Relaxed structures from a DFT study of Sn on Si's site at the Si core of the Lomer edge dislocation in SiC (F-43m)

They can include metastable forms and reference structures, such as a clean host or a free molecule. Learned potentials proposed many of the starting structures, and made any amorphous part.

The defect in the dipole's cell (C280Si279Sn, charge +2), relaxed in r2SCAN:
560
Lattice="15.3561 -15.482 -1.5404 15.3562 15.482 1.5401 0 0 12.3218" pbc="T T T"
Si 15.314 -13.822 0.002
C 13.913 -12.655 0.001
C 16.964 -12.726 0.001
Si 15.749 -9.395 0.001
Si 18.823 -9.431 0.006
Si 12.74 -9.322 0.001
Si 9.731 -9.209 0.001
C 20.434 -8.352 0
C 14.276 -8.264 0
C 17.309 -8.297 0.004
C 8.189 -8.195 0
C 11.272 -8.209 0
Si 6.647 -5.163 0
Si 9.728 -5.162 -0.001
Si 12.735 -5.071 -0.001
Si 15.731 -4.987 -0.001
Si 18.822 -4.948 -0.001
Si 21.967 -4.88 0
Si 25.121 -4.879 0.001
C 8.189 -4.18 0
C 5.172 -4.064 0.002
C 11.198 -4.055 -0.001
C 14.164 -3.901 -0.001
C 17.215 -3.857 -0.001
C 20.339 -3.789 -0.001
C 26.748 -3.79 0.002
C 23.544 -3.691 0
Si 7.022 -1.084 0.033
Si 9.332 -1.033 0
Si 4.159 -0.695 0.019
Si 12.193 -0.671 -0.001
Si 1.122 -0.584 0.002
Si 15.246 -0.58 -0.001
Si 18.354 -0.516 -0.002
Si 28.731 -0.518 0.002
Si 21.548 -0.368 -0.001
Si 25.539 -0.368 0.002
C 5.848 0.28 0.136
C 15.066 -14.907 1.542
Si 14.077 -11.567 1.542
Si 17.125 -11.632 1.541
C 18.759 -10.558 1.542
C 15.664 -10.49 1.541
C 12.677 -10.377 1.54
Si 8.188 -7.183 1.54
Si 11.276 -7.188 1.54
Si 14.289 -7.196 1.54
Si 17.324 -7.188 1.542
Si 20.437 -7.203 1.54
Si 23.544 -7.205 1.541
C 6.64 -6.178 1.54
C 9.738 -6.178 1.54
C 12.78 -6.116 1.539
C 15.786 -6.078 1.54
C 18.867 -6.073 1.54
C 21.989 -6.033 1.541
Si 8.194 -3.19 1.548
Si 5.241 -3.033 1.548
Si 11.123 -3.014 1.539
Si 14.038 -2.818 1.539
Si 17.095 -2.758 1.539
Si 20.256 -2.667 1.539
Si 26.831 -2.668 1.542
Si 23.544 -2.539 1.541
C 9.602 -2.047 1.54
C 12.444 -1.752 1.539
C 15.464 -1.665 1.539
C 18.559 -1.609 1.539
C 28.526 -1.612 1.542
C 21.771 -1.479 1.54
C 25.316 -1.48 1.541
Si 10.138 1.444 1.541
Si 3.044 1.596 1.541
Si 13.324 1.602 1.539
Si 16.415 1.662 1.539
Si 19.438 1.755 1.539
Si 27.65 1.754 1.542
Si 22.256 2.08 1.539
Si 24.833 2.08 1.542
C 8.208 2.414 1.536
C 4.772 2.654 1.542
C 11.6 2.658 1.54
C 14.766 2.756 1.54
C 17.819 2.827 1.54
C 20.705 3.045 1.54
C 26.384 3.045 1.541
C 23.545 3.32 1.54
Si 6.626 5.945 1.54
Si 9.766 5.963 1.548
Si 12.907 6.045 1.543
Si 15.983 6.084 1.541
Si 18.992 6.16 1.54
Si 22.002 6.274 1.54
C 8.191 7.114 1.541
C 11.307 7.139 1.545
C 14.42 7.178 1.542
C 17.455 7.214 1.541
C 20.461 7.273 1.54
Si 18.991 10.405 1.541
Si 12.91 10.534 1.543
Si 15.996 10.49 1.542
C 14.515 11.622 1.542
C 17.562 11.573 1.542
C 6.771 -2.086 1.564
C 3.916 -1.776 1.552
Si 6.207 1.413 1.577
Si 15.317 -13.822 3.082
C 13.915 -12.655 3.081
C 16.968 -12.727 3.081
Si 15.75 -9.397 3.081
Si 18.829 -9.44 3.081
Si 12.742 -9.323 3.081
Si 9.731 -9.209 3.081
C 20.433 -8.352 3.08
C 14.277 -8.265 3.08
C 17.313 -8.302 3.08
C 8.189 -8.196 3.08
C 11.274 -8.21 3.08
Si 6.648 -5.167 3.082
Si 9.732 -5.168 3.083
Si 12.736 -5.071 3.08
Si 15.731 -4.986 3.08
Si 18.822 -4.948 3.08
Si 21.967 -4.879 3.08
Si 25.121 -4.879 3.081
C 8.194 -4.189 3.086
C 5.171 -4.072 3.086
C 11.199 -4.056 3.08
C 14.164 -3.901 3.079
C 17.215 -3.857 3.079
C 20.339 -3.788 3.08
C 26.748 -3.789 3.082
C 23.544 -3.691 3.081
Si 7.031 -1.053 3.087
Si 9.334 -1.04 3.081
Si 4.173 -0.687 3.087
Si 12.19 -0.672 3.08
Si 1.126 -0.585 3.082
Si 15.244 -0.58 3.079
Si 18.353 -0.516 3.079
Si 28.734 -0.518 3.082
Si 21.548 -0.368 3.079
Si 25.54 -0.368 3.082
C 5.894 0.367 3.106
C 10.472 0.381 3.08
C 2.797 0.513 3.082
C 13.574 0.519 3.08
C 16.664 0.578 3.079
C 19.761 0.673 3.079
C 27.326 0.672 3.082
C 22.728 1.067 3.08
C 24.361 1.067 3.081
Si 8.191 3.582 3.081
Si 4.907 3.764 3.082
Si 11.468 3.765 3.081
Si 14.606 3.851 3.08
Si 17.655 3.916 3.079
Si 20.609 4.096 3.079
Si 26.481 4.096 3.082
Si 23.545 4.284 3.08
C 6.598 4.782 3.08
C 9.782 4.788 3.081
C 12.973 4.922 3.081
C 16.068 4.99 3.081
C 19.056 5.104 3.08
C 22.015 5.268 3.08
C 25.076 5.268 3.081
Si 11.299 8.284 3.084
Si 14.405 8.289 3.082
Si 17.44 8.282 3.081
Si 20.456 8.294 3.08
C 9.743 9.449 3.082
C 12.866 9.41 3.083
C 15.942 9.397 3.082
C 18.949 9.359 3.082
Si 14.633 12.722 3.083
Si 17.683 12.65 3.087
C 16.263 13.811 3.083
C 15.066 -14.907 4.622
Si 14.077 -11.567 4.622
Si 17.125 -11.631 4.621
C 18.759 -10.558 4.62
C 15.664 -10.49 4.621
C 12.677 -10.377 4.621
Si 8.19 -7.185 4.621
Si 11.278 -7.191 4.621
Si 14.29 -7.196 4.62
Si 17.325 -7.188 4.618
Si 20.438 -7.203 4.62
Si 23.544 -7.205 4.62
C 6.641 -6.182 4.621
C 9.741 -6.183 4.621
C 12.78 -6.117 4.62
C 15.787 -6.078 4.619
C 18.868 -6.073 4.62
C 21.989 -6.033 4.62
Si 8.19 -3.182 4.621
Si 5.245 -3.028 4.622
Si 11.124 -3.016 4.62
Si 14.037 -2.819 4.62
Si 17.095 -2.758 4.619
Si 20.256 -2.667 4.62
Si 26.832 -2.668 4.622
Si 23.545 -2.539 4.621
C 6.768 -2.063 4.622
C 9.603 -2.048 4.621
C 3.924 -1.767 4.622
C 12.443 -1.753 4.62
C 15.463 -1.665 4.619
C 18.558 -1.609 4.619
C 28.528 -1.611 4.623
C 21.771 -1.479 4.62
C 25.316 -1.479 4.622
Si 6.235 1.433 4.621
Si 10.133 1.441 4.621
Si 3.051 1.597 4.622
Si 13.321 1.602 4.62
Si 16.413 1.662 4.619
Si 19.437 1.755 4.619
Si 27.651 1.755 4.622
Si 22.256 2.08 4.619
Si 24.834 2.08 4.622
C 8.191 2.41 4.621
C 4.78 2.655 4.622
C 11.594 2.656 4.621
C 14.763 2.756 4.62
C 17.818 2.828 4.62
C 20.705 3.045 4.62
C 26.385 3.045 4.621
C 23.545 3.32 4.621
Si 6.624 5.947 4.621
Si 9.755 5.95 4.621
Si 12.902 6.042 4.621
Si 15.98 6.083 4.62
Si 18.991 6.16 4.62
Si 22.002 6.273 4.62
C 8.188 7.112 4.621
C 11.301 7.132 4.621
C 14.417 7.176 4.621
C 17.453 7.213 4.621
C 20.46 7.272 4.62
Si 18.989 10.401 4.623
Si 12.91 10.535 4.622
Si 15.995 10.488 4.623
C 14.515 11.622 4.623
C 17.56 11.568 4.625
C 5.893 0.367 6.137
Si 15.314 -13.822 6.163
C 13.913 -12.655 6.162
C 16.964 -12.726 6.161
Si 15.749 -9.395 6.16
Si 18.823 -9.431 6.155
Si 12.741 -9.322 6.162
Si 9.731 -9.209 6.162
C 20.434 -8.352 6.161
C 14.276 -8.264 6.16
C 17.309 -8.297 6.157
C 8.189 -8.196 6.162
C 11.273 -8.209 6.162
Si 6.648 -5.167 6.16
Si 9.732 -5.168 6.159
Si 12.736 -5.072 6.16
Si 15.732 -4.987 6.16
Si 18.822 -4.948 6.16
Si 21.967 -4.88 6.161
Si 25.121 -4.879 6.161
C 8.194 -4.189 6.156
C 5.171 -4.072 6.158
C 11.199 -4.057 6.161
C 14.164 -3.901 6.16
C 17.215 -3.857 6.159
C 20.339 -3.789 6.16
C 26.748 -3.79 6.162
C 23.544 -3.692 6.161
Si 7.031 -1.053 6.156
Si 9.335 -1.039 6.162
Si 4.173 -0.687 6.157
Si 12.19 -0.672 6.16
Si 1.126 -0.585 6.163
Si 15.244 -0.58 6.16
Si 18.353 -0.516 6.159
Si 28.734 -0.518 6.163
Si 21.548 -0.368 6.16
Si 25.54 -0.368 6.162
C 10.472 0.381 6.161
C 2.797 0.513 6.162
C 13.574 0.519 6.16
C 16.664 0.578 6.16
C 19.761 0.673 6.16
C 27.326 0.672 6.162
C 22.728 1.067 6.16
C 24.361 1.067 6.162
Si 8.191 3.582 6.161
Si 4.907 3.764 6.161
Si 11.468 3.765 6.16
Si 14.606 3.851 6.16
Si 17.656 3.916 6.16
Si 20.609 4.096 6.16
Si 26.481 4.096 6.162
Si 23.545 4.284 6.161
C 6.598 4.782 6.162
C 9.782 4.788 6.16
C 12.973 4.922 6.161
C 16.068 4.99 6.161
C 19.056 5.105 6.161
C 22.015 5.268 6.161
C 25.076 5.268 6.161
Si 11.299 8.284 6.159
Si 14.404 8.288 6.161
Si 17.439 8.28 6.161
Si 20.455 8.292 6.16
C 9.743 9.449 6.161
C 12.865 9.41 6.161
C 15.94 9.395 6.162
C 18.948 9.355 6.162
Si 14.634 12.721 6.163
Si 17.686 12.652 6.162
C 16.265 13.811 6.163
C 15.061 -14.907 7.703
Si 14.073 -11.566 7.703
Si 17.119 -11.629 7.701
C 15.659 -10.488 7.7
C 18.746 -10.541 7.69
C 12.675 -10.376 7.702
Si 8.188 -7.183 7.702
Si 11.276 -7.188 7.702
Si 14.289 -7.196 7.701
Si 17.325 -7.189 7.7
Si 20.437 -7.203 7.701
Si 23.546 -7.205 7.701
C 6.641 -6.178 7.702
C 9.738 -6.178 7.702
C 12.78 -6.116 7.701
C 15.787 -6.079 7.7
C 18.868 -6.073 7.7
C 21.989 -6.034 7.701
Si 8.194 -3.189 7.694
Si 5.241 -3.033 7.695
Si 11.123 -3.014 7.701
Si 14.038 -2.819 7.7
Si 17.095 -2.758 7.7
Si 20.256 -2.668 7.7
Si 26.831 -2.668 7.702
Si 23.545 -2.539 7.701
C 6.771 -2.086 7.679
C 9.602 -2.047 7.702
C 3.916 -1.776 7.692
C 12.444 -1.752 7.7
C 15.464 -1.665 7.7
C 18.559 -1.609 7.7
C 28.526 -1.612 7.703
C 21.771 -1.479 7.7
C 25.316 -1.48 7.702
Si 6.207 1.413 7.666
Si 10.138 1.444 7.701
Si 3.044 1.596 7.703
Si 13.324 1.602 7.7
Si 16.415 1.662 7.7
Si 19.438 1.755 7.7
Si 27.65 1.755 7.703
Si 22.256 2.08 7.7
Si 24.833 2.08 7.702
C 8.208 2.414 7.706
C 4.772 2.654 7.701
C 11.6 2.657 7.701
C 14.766 2.756 7.701
C 17.819 2.828 7.701
C 20.705 3.045 7.701
C 26.384 3.045 7.702
C 23.545 3.32 7.701
Si 6.626 5.945 7.702
Si 9.766 5.963 7.694
Si 12.906 6.044 7.7
Si 15.982 6.084 7.701
Si 18.992 6.16 7.701
Si 22.002 6.274 7.701
C 8.191 7.114 7.701
C 11.307 7.139 7.698
C 14.42 7.178 7.701
C 17.455 7.213 7.702
C 20.461 7.273 7.702
Si 18.989 10.401 7.7
Si 12.91 10.534 7.702
Si 15.995 10.488 7.701
C 14.515 11.622 7.703
C 17.56 11.568 7.7
C 5.848 0.28 9.107
Si 15.306 -13.821 9.243
C 13.906 -12.654 9.242
C 16.945 -12.725 9.242
Si 15.748 -9.396 9.242
Si 18.825 -9.435 9.241
Si 12.74 -9.322 9.242
Si 9.73 -9.209 9.242
C 20.434 -8.353 9.241
C 14.276 -8.264 9.241
C 17.31 -8.299 9.241
C 8.189 -8.195 9.242
C 11.272 -8.208 9.242
Si 6.647 -5.163 9.242
Si 9.728 -5.162 9.242
Si 12.735 -5.071 9.241
Si 15.731 -4.987 9.24
Si 18.822 -4.948 9.24
Si 21.968 -4.88 9.241
Si 25.122 -4.879 9.242
C 8.189 -4.18 9.242
C 5.172 -4.064 9.242
C 11.198 -4.055 9.242
C 14.164 -3.901 9.24
C 17.215 -3.857 9.24
C 20.34 -3.789 9.24
C 26.748 -3.79 9.243
C 23.544 -3.692 9.242
Si 7.022 -1.084 9.21
Si 9.331 -1.033 9.242
Si 4.159 -0.695 9.224
Si 12.192 -0.671 9.241
Si 1.122 -0.584 9.244
Si 15.246 -0.58 9.24
Si 18.353 -0.516 9.24
Si 28.731 -0.518 9.243
Si 21.548 -0.368 9.24
Si 25.539 -0.368 9.243
C 10.478 0.385 9.243
C 2.788 0.512 9.243
C 13.578 0.519 9.241
C 16.666 0.577 9.24
C 19.762 0.673 9.24
C 27.324 0.672 9.243
C 22.728 1.067 9.24
C 24.36 1.067 9.242
Si 8.25 3.619 9.222
Si 4.883 3.78 9.236
Si 11.485 3.771 9.238
Si 14.612 3.851 9.241
Si 17.658 3.916 9.24
Si 20.61 4.096 9.24
Si 26.479 4.096 9.243
Si 23.545 4.284 9.241
C 6.607 4.777 9.247
C 9.808 4.813 9.231
C 12.983 4.927 9.24
C 16.072 4.991 9.242
C 19.058 5.105 9.242
C 22.015 5.269 9.241
C 25.075 5.268 9.242
Si 11.3 8.284 9.241
Si 14.406 8.289 9.242
Si 17.441 8.282 9.242
Si 20.456 8.294 9.241
C 9.744 9.449 9.242
C 12.866 9.41 9.242
C 15.942 9.398 9.243
C 18.95 9.359 9.243
Si 14.633 12.721 9.243
Si 17.683 12.65 9.238
C 16.263 13.81 9.243
C 15.061 -14.907 10.783
Si 14.073 -11.566 10.783
Si 17.119 -11.629 10.784
C 15.659 -10.488 10.783
C 18.746 -10.541 10.794
C 12.675 -10.376 10.782
Si 8.188 -7.183 10.782
Si 11.275 -7.188 10.782
Si 14.289 -7.196 10.782
Si 17.325 -7.189 10.782
Si 20.437 -7.203 10.781
Si 23.546 -7.205 10.782
C 6.64 -6.177 10.782
C 9.737 -6.177 10.782
C 12.779 -6.116 10.781
C 15.786 -6.079 10.781
C 18.867 -6.073 10.781
C 21.989 -6.034 10.782
Si 8.186 -3.175 10.782
Si 5.241 -3.023 10.783
Si 11.121 -3.012 10.781
Si 14.037 -2.818 10.78
Si 17.095 -2.758 10.78
Si 20.256 -2.668 10.78
Si 26.831 -2.668 10.783
Si 23.545 -2.539 10.782
C 6.763 -2.054 10.783
C 9.599 -2.042 10.782
C 3.922 -1.761 10.783
C 12.443 -1.752 10.781
C 15.464 -1.666 10.78
C 18.559 -1.609 10.78
C 28.526 -1.612 10.783
C 21.771 -1.479 10.781
C 25.315 -1.48 10.783
Sn 6.399 1.484 10.782
Si 10.187 1.463 10.782
Si 3.028 1.605 10.783
Si 13.337 1.605 10.781
Si 16.42 1.662 10.78
Si 19.44 1.755 10.78
Si 27.647 1.754 10.783
Si 22.256 2.08 10.78
Si 24.832 2.08 10.783
C 8.422 2.507 10.782
C 4.654 2.737 10.782
C 11.634 2.664 10.782
C 14.777 2.757 10.781
C 17.823 2.828 10.781
C 20.707 3.045 10.781
C 26.381 3.045 10.782
C 23.544 3.32 10.782
Si 6.628 5.947 10.782
Si 9.767 5.964 10.782
Si 12.909 6.045 10.782
Si 15.984 6.084 10.782
Si 18.993 6.16 10.781
Si 22.002 6.274 10.781
C 8.193 7.114 10.782
C 11.308 7.138 10.782
C 14.422 7.179 10.783
C 17.456 7.214 10.783
C 20.461 7.274 10.782
Si 18.991 10.405 10.783
Si 12.91 10.534 10.783
Si 15.996 10.49 10.783
C 14.515 11.622 10.783
C 17.562 11.573 10.783
C 10.478 0.384 12.32
C 2.788 0.512 12.323
C 13.578 0.519 12.321
C 16.666 0.577 12.321
C 19.762 0.673 12.321
C 27.324 0.671 12.323
C 22.728 1.067 12.321
C 24.36 1.067 12.323
Si 8.25 3.619 12.342
Si 4.883 3.78 12.329
Si 11.485 3.771 12.325
Si 14.612 3.852 12.322
Si 17.658 3.916 12.321
Si 20.61 4.096 12.321
Si 26.479 4.096 12.323
Si 23.545 4.284 12.322
C 6.607 4.777 12.317
C 9.808 4.813 12.333
C 12.983 4.927 12.324
C 16.072 4.991 12.323
C 19.058 5.105 12.322
C 22.015 5.269 12.322
C 25.075 5.268 12.322
Si 11.3 8.284 12.324
Si 14.406 8.29 12.323
Si 17.441 8.283 12.323
Si 20.456 8.294 12.322
C 9.745 9.449 12.323
C 12.866 9.41 12.324
C 15.943 9.398 12.324
C 18.95 9.36 12.323
Si 14.633 12.721 12.324
Si 17.686 12.657 12.323
C 16.261 13.811 12.324
